Simulation summary

2H-silicon carbide (11-20), H-capped slab of thickness 7.7 Å; PBEsol; surface formation energy with respect to the bulk and H2 molecules 0.001 J m⁻²
germanium (0 0 1) (space group P4_32_12), H-capped slab of thickness 10.5 Å; PET-OMAD-S (machine-learned potential); surface formation energy with respect to the bulk and H2 molecules 0.443 J m⁻²